DFT results

1. α-cristobalite SiO2(101) with 4.9 single silanols per nm², band of the O-H stretch of OH bonded to Si (the lower in wavenumber of 2 such; one mode per cell) at the reacting site after the step O-Hf(C5H5)(NMe2)2* → O-HfH(C5H5)(NMe2)* + MeN=CH2 (earlier: HfCp(NMe2)3 binds at O-H and loses NMe2 as HNMe2), 1.6 nm² cell: rev-vdW-DF2 (remark: the product may have lower forms) mean internuclear distance r of the bonds taking part in the stretch 0.986 Å
2. one Au adatom on H-terminated Ru(0001) with H in every fcc hollow: rev-vdW-DF2 (remark: the same calculation in r2SCAN+rVV10 missed its lab check on metal adatoms) energy change on adsorbing an isolated atom on the surface (negative if bound) -2.174 eV
3. the reaction AlHF2* → AlF2* + H* on Al/Ir-terminated IrAl(110): harmonic transition-state theory on optB88-vdW//rev-vdW-DF2 (remark: the same calculation in rev-vdW-DF2 missed its lab check on barriers) lg(k$_{rev}$/s⁻¹) at 300 °C, site-normalised, unit coverages 11.3, log10 of the reaction probability per gas-surface collision at 300 °C 0.0
4. surface reaction PF(ads) → F(ads) + P(ads) on Al/Co-terminated CoAl(110): r²SCAN+rVV10//rev-vdW-DF2 (remark: not checked against measurements; the slab's lower magnetic state isn't used) ΔE$_{rxn}$ (species adsorbed separately) -0.43 eV